BEEF-vdW run on monoclinic CaK2S4Sn (space group No. 10) finished: E_form = -1.26 eV atom⁻¹
DD-r²SCANH run on monoclinic Mg2STe (space group No. 6) finished: calculated energy band gap = 3.78 eV